Calculations on Ba2AuZrS5 (space group Cmc21) with r2SCAN+rVV10 yield an intraband plasma frequency of 1.41 eV, an RMS Fermi velocity of 3.46 ×10⁵ m/s, a resistivity–mean free path product (ρλ) of 94.9 ×10⁻¹⁶ Ω m², a lowest plasma frequency ωp of 0.22 eV, a Drude plasma energy (maximum over directions) of 2.37 eV and a product of resistivity and electron mean free path along the most favourable axis of 36.0 ×10⁻¹⁶ Ω m².

With r²SCAN, we obtain for Ca2Au4Al5 (space group Fmmm) an intraband plasma frequency of 4.04 eV, an RMS Fermi velocity of 6.93 ×10⁵ m/s, a resistivity–mean free path product (ρλ) of 22.2 ×10⁻¹⁶ Ω m², a lowest plasma frequency ωp of 3.14 eV, a Drude plasma energy (maximum over directions) of 4.57 eV and a product of resistivity and electron mean free path along the most favourable axis of 17.7 ×10⁻¹⁶ Ω m².

Calculations on Na4AuPu3S8 (space group C2/m) with r²SCAN yield an intraband plasma frequency of 0.91 eV, an RMS Fermi velocity of 1.51 ×10⁵ m/s, a resistivity–mean free path product (ρλ) of 93.5 ×10⁻¹⁶ Ω m², a lowest plasma frequency ωp of 0.18 eV, a Drude plasma energy (maximum over directions) of 1.45 eV and a product of resistivity and electron mean free path along the most favourable axis of 37.3 ×10⁻¹⁶ Ω m².

With r²SCAN, we obtain for SrRh4Zn8 (space group I4/mmm) an intraband plasma frequency of 5.04 eV, an RMS Fermi velocity of 6.79 ×10⁵ m/s, a resistivity–mean free path product (ρλ) of 14.1 ×10⁻¹⁶ Ω m², a lowest plasma frequency ωp of 3.53 eV, a Drude plasma energy (maximum over directions) of 5.64 eV and a product of resistivity and electron mean free path along the most favourable axis of 11.5 ×10⁻¹⁶ Ω m².

Calculations on YNi3Al9 (space group R32) with r²SCAN yield an intraband plasma frequency of 3.27 eV, an RMS Fermi velocity of 6.24 ×10⁵ m/s, a resistivity–mean free path product (ρλ) of 29.9 ×10⁻¹⁶ Ω m², a lowest plasma frequency ωp of 2.94 eV, a Drude plasma energy (maximum over directions) of 3.42 eV and a product of resistivity and electron mean free path along the most favourable axis of 27.5 ×10⁻¹⁶ Ω m².

With r²SCAN, we obtain for Zr2Ru5GaSi2 (space group P4/mbm) an intraband plasma frequency of 2.45 eV, an RMS Fermi velocity of 3.30 ×10⁵ m/s, a resistivity–mean free path product (ρλ) of 30.9 ×10⁻¹⁶ Ω m², a lowest plasma frequency ωp of 1.51 eV, a Drude plasma energy (maximum over directions) of 3.67 eV and a product of resistivity and electron mean free path along the most favourable axis of 16.5 ×10⁻¹⁶ Ω m².

With r²SCAN, we obtain for V3NiP2 (space group Pmc21) an intraband plasma frequency of 1.33 eV, an RMS Fermi velocity of 1.18 ×10⁵ m/s, a resistivity–mean free path product (ρλ) of 35.4 ×10⁻¹⁶ Ω m², a lowest plasma frequency ωp of 1.25 eV, a Drude plasma energy (maximum over directions) of 1.45 eV and a product of resistivity and electron mean free path along the most favourable axis of 30.6 ×10⁻¹⁶ Ω m².

Calculations on Mg3Ir3Ga2B (space group P-62m) with r²SCAN yield an intraband plasma frequency of 3.11 eV, an RMS Fermi velocity of 3.88 ×10⁵ m/s, a resistivity–mean free path product (ρλ) of 21.0 ×10⁻¹⁶ Ω m², a lowest plasma frequency ωp of 2.18 eV, a Drude plasma energy (maximum over directions) of 4.43 eV and a product of resistivity and electron mean free path along the most favourable axis of 10.7 ×10⁻¹⁶ Ω m².

With r2SCAN+rVV10, we obtain for Y8SiP3Te4 (space group R-3m) an intraband plasma frequency of 3.70 eV, an RMS Fermi velocity of 6.57 ×10⁵ m/s, a resistivity–mean free path product (ρλ) of 24.2 ×10⁻¹⁶ Ω m², a lowest plasma frequency ωp of 2.61 eV, a Drude plasma energy (maximum over directions) of 4.14 eV and a product of resistivity and electron mean free path along the most favourable axis of 19.5 ×10⁻¹⁶ Ω m².

Calculations on Au5Zn5Ga2 (space group P-1) with r²SCAN yield an intraband plasma frequency of 6.55 eV, an RMS Fermi velocity of 10.0 ×10⁵ m/s, a resistivity–mean free path product (ρλ) of 12.1 ×10⁻¹⁶ Ω m², a lowest plasma frequency ωp of 5.33 eV, a Drude plasma energy (maximum over directions) of 7.69 eV and a product of resistivity and electron mean free path along the most favourable axis of 9.19 ×10⁻¹⁶ Ω m².

Calculations on TiAuGaAl (space group Pmmm) with r²SCAN yield an intraband plasma frequency of 4.79 eV, an RMS Fermi velocity of 5.32 ×10⁵ m/s, a resistivity–mean free path product (ρλ) of 12.3 ×10⁻¹⁶ Ω m², a lowest plasma frequency ωp of 4.63 eV, a Drude plasma energy (maximum over directions) of 5.08 eV and a product of resistivity and electron mean free path along the most favourable axis of 10.7 ×10⁻¹⁶ Ω m².

Calculations on Mg4TaPd5 (space group P4/mmm) with r²SCAN yield an intraband plasma frequency of 5.21 eV, an RMS Fermi velocity of 6.72 ×10⁵ m/s, a resistivity–mean free path product (ρλ) of 13.2 ×10⁻¹⁶ Ω m², a lowest plasma frequency ωp of 5.03 eV, a Drude plasma energy (maximum over directions) of 5.54 eV and a product of resistivity and electron mean free path along the most favourable axis of 13.0 ×10⁻¹⁶ Ω m².

With r²SCAN, we obtain for SrMo2Si2C (space group P4/mmm) an intraband plasma frequency of 3.55 eV, an RMS Fermi velocity of 4.48 ×10⁵ m/s, a resistivity–mean free path product (ρλ) of 18.1 ×10⁻¹⁶ Ω m², a lowest plasma frequency ωp of 2.41 eV, a Drude plasma energy (maximum over directions) of 4.01 eV and a product of resistivity and electron mean free path along the most favourable axis of 13.9 ×10⁻¹⁶ Ω m².

With r²SCAN, we obtain for LuNiBC (space group P4/nmm) an intraband plasma frequency of 3.49 eV, an RMS Fermi velocity of 5.59 ×10⁵ m/s, a resistivity–mean free path product (ρλ) of 23.6 ×10⁻¹⁶ Ω m², a lowest plasma frequency ωp of 3.36 eV, a Drude plasma energy (maximum over directions) of 3.74 eV and a product of resistivity and electron mean free path along the most favourable axis of 19.9 ×10⁻¹⁶ Ω m².

With r²SCAN, we obtain for Hf3Fe2Co (space group P4/mmm) an intraband plasma frequency of 3.49 eV, an RMS Fermi velocity of 4.14 ×10⁵ m/s, a resistivity–mean free path product (ρλ) of 17.9 ×10⁻¹⁶ Ω m², a lowest plasma frequency ωp of 3.45 eV, a Drude plasma energy (maximum over directions) of 3.57 eV and a product of resistivity and electron mean free path along the most favourable axis of 17.4 ×10⁻¹⁶ Ω m².

With r²SCAN, we obtain for Mo4P3 (space group Pnma) an intraband plasma frequency of 2.58 eV, an RMS Fermi velocity of 2.70 ×10⁵ m/s, a resistivity–mean free path product (ρλ) of 23.7 ×10⁻¹⁶ Ω m², a lowest plasma frequency ωp of 1.13 eV, a Drude plasma energy (maximum over directions) of 4.14 eV and a product of resistivity and electron mean free path along the most favourable axis of 10.7 ×10⁻¹⁶ Ω m².

With r²SCAN, we obtain for FeNiIr2 (space group I-4m2) an intraband plasma frequency of 3.97 eV, an RMS Fermi velocity of 3.27 ×10⁵ m/s, a resistivity–mean free path product (ρλ) of 11.8 ×10⁻¹⁶ Ω m², a lowest plasma frequency ωp of 3.73 eV, a Drude plasma energy (maximum over directions) of 4.09 eV and a product of resistivity and electron mean free path along the most favourable axis of 11.7 ×10⁻¹⁶ Ω m².

With r²SCAN, we obtain for Y2Sc3Ru2 (space group C2/m) an intraband plasma frequency of 2.39 eV, an RMS Fermi velocity of 2.28 ×10⁵ m/s, a resistivity–mean free path product (ρλ) of 21.2 ×10⁻¹⁶ Ω m², a lowest plasma frequency ωp of 1.97 eV, a Drude plasma energy (maximum over directions) of 2.63 eV and a product of resistivity and electron mean free path along the most favourable axis of 18.5 ×10⁻¹⁶ Ω m².

Calculations on Sr2Cu4Ga3Al (space group P-4m2) with r²SCAN yield an intraband plasma frequency of 5.21 eV, an RMS Fermi velocity of 6.66 ×10⁵ m/s, a resistivity–mean free path product (ρλ) of 12.6 ×10⁻¹⁶ Ω m², a lowest plasma frequency ωp of 3.89 eV, a Drude plasma energy (maximum over directions) of 5.76 eV and a product of resistivity and electron mean free path along the most favourable axis of 10.1 ×10⁻¹⁶ Ω m².

With r²SCAN, we obtain for Cu3Al (space group I4/mmm) an intraband plasma frequency of 8.70 eV, an RMS Fermi velocity of 10.6 ×10⁵ m/s, a resistivity–mean free path product (ρλ) of 7.22 ×10⁻¹⁶ Ω m², a lowest plasma frequency ωp of 8.28 eV, a Drude plasma energy (maximum over directions) of 8.91 eV and a product of resistivity and electron mean free path along the most favourable axis of 7.16 ×10⁻¹⁶ Ω m².

Calculations on ScTiAu4Al2 (space group P4/mmm) with r²SCAN yield an intraband plasma frequency of 4.79 eV, an RMS Fermi velocity of 7.05 ×10⁵ m/s, a resistivity–mean free path product (ρλ) of 15.6 ×10⁻¹⁶ Ω m², a lowest plasma frequency ωp of 4.44 eV, a Drude plasma energy (maximum over directions) of 4.96 eV and a product of resistivity and electron mean free path along the most favourable axis of 14.9 ×10⁻¹⁶ Ω m².

With r²SCAN, we obtain for Sc4Ni3Si (space group Pmm2) an intraband plasma frequency of 3.28 eV, an RMS Fermi velocity of 2.75 ×10⁵ m/s, a resistivity–mean free path product (ρλ) of 14.0 ×10⁻¹⁶ Ω m², a lowest plasma frequency ωp of 1.59 eV, a Drude plasma energy (maximum over directions) of 4.22 eV and a product of resistivity and electron mean free path along the most favourable axis of 8.61 ×10⁻¹⁶ Ω m².

Calculations on Mg4BiSbN (space group Cmcm) with r²SCAN yield an intraband plasma frequency of 3.06 eV, an RMS Fermi velocity of 4.25 ×10⁵ m/s, a resistivity–mean free path product (ρλ) of 24.2 ×10⁻¹⁶ Ω m², a lowest plasma frequency ωp of 2.66 eV, a Drude plasma energy (maximum over directions) of 3.29 eV and a product of resistivity and electron mean free path along the most favourable axis of 21.2 ×10⁻¹⁶ Ω m².

With r2SCAN+rVV10, we obtain for Zr2GaTe (space group Cmcm) an intraband plasma frequency of 3.03 eV, an RMS Fermi velocity of 4.73 ×10⁵ m/s, a resistivity–mean free path product (ρλ) of 26.6 ×10⁻¹⁶ Ω m², a lowest plasma frequency ωp of 2.21 eV, a Drude plasma energy (maximum over directions) of 3.71 eV and a product of resistivity and electron mean free path along the most favourable axis of 17.7 ×10⁻¹⁶ Ω m².

Calculations on Y2Ru2Si (space group C2/c) with r²SCAN yield an intraband plasma frequency of 2.13 eV, an RMS Fermi velocity of 2.81 ×10⁵ m/s, a resistivity–mean free path product (ρλ) of 33.0 ×10⁻¹⁶ Ω m², a lowest plasma frequency ωp of 1.63 eV, a Drude plasma energy (maximum over directions) of 2.75 eV and a product of resistivity and electron mean free path along the most favourable axis of 21.5 ×10⁻¹⁶ Ω m².

With r²SCAN, we obtain for Mg5Ag6Au (space group Immm) an intraband plasma frequency of 7.06 eV, an RMS Fermi velocity of 11.4 ×10⁵ m/s, a resistivity–mean free path product (ρλ) of 11.8 ×10⁻¹⁶ Ω m², a lowest plasma frequency ωp of 6.70 eV, a Drude plasma energy (maximum over directions) of 7.56 eV and a product of resistivity and electron mean free path along the most favourable axis of 10.4 ×10⁻¹⁶ Ω m².

Calculations on NiRu2Al3 (space group P4/mmm) with r²SCAN yield an intraband plasma frequency of 5.51 eV, an RMS Fermi velocity of 5.43 ×10⁵ m/s, a resistivity–mean free path product (ρλ) of 9.98 ×10⁻¹⁶ Ω m², a lowest plasma frequency ωp of 4.36 eV, a Drude plasma energy (maximum over directions) of 6.00 eV and a product of resistivity and electron mean free path along the most favourable axis of 8.24 ×10⁻¹⁶ Ω m².

With r²SCAN, we obtain for LaPt5 (space group P6/mmm) an intraband plasma frequency of 4.85 eV, an RMS Fermi velocity of 5.06 ×10⁵ m/s, a resistivity–mean free path product (ρλ) of 11.1 ×10⁻¹⁶ Ω m², a lowest plasma frequency ωp of 4.13 eV, a Drude plasma energy (maximum over directions) of 6.03 eV and a product of resistivity and electron mean free path along the most favourable axis of 7.29 ×10⁻¹⁶ Ω m².

Calculations on WMo2Te4S2 (space group P3m1) with r2SCAN+rVV10 yield an intraband plasma frequency of 0.38 eV, an RMS Fermi velocity of 1.65 ×10⁵ m/s, a resistivity–mean free path product (ρλ) of 633 ×10⁻¹⁶ Ω m², a lowest plasma frequency ωp of 0.01 eV, a Drude plasma energy (maximum over directions) of 0.47 eV and a product of resistivity and electron mean free path along the most favourable axis of 422 ×10⁻¹⁶ Ω m².

With r²SCAN, we obtain for Ta6Cr5Fe (space group Immm) an intraband plasma frequency of 5.06 eV, an RMS Fermi velocity of 4.78 ×10⁵ m/s, a resistivity–mean free path product (ρλ) of 10.2 ×10⁻¹⁶ Ω m², a lowest plasma frequency ωp of 4.80 eV, a Drude plasma energy (maximum over directions) of 5.46 eV and a product of resistivity and electron mean free path along the most favourable axis of 8.76 ×10⁻¹⁶ Ω m².

With r²SCAN, we obtain for Ac2RhSi3 (space group Fmmm) an intraband plasma frequency of 1.95 eV, an RMS Fermi velocity of 3.55 ×10⁵ m/s, a resistivity–mean free path product (ρλ) of 50.0 ×10⁻¹⁶ Ω m², a lowest plasma frequency ωp of 1.64 eV, a Drude plasma energy (maximum over directions) of 2.28 eV and a product of resistivity and electron mean free path along the most favourable axis of 39.6 ×10⁻¹⁶ Ω m².

Calculations on Sc4Mg3In (space group I4/mmm) with r²SCAN yield an intraband plasma frequency of 2.37 eV, an RMS Fermi velocity of 2.68 ×10⁵ m/s, a resistivity–mean free path product (ρλ) of 26.2 ×10⁻¹⁶ Ω m², a lowest plasma frequency ωp of 2.35 eV, a Drude plasma energy (maximum over directions) of 2.41 eV and a product of resistivity and electron mean free path along the most favourable axis of 25.1 ×10⁻¹⁶ Ω m².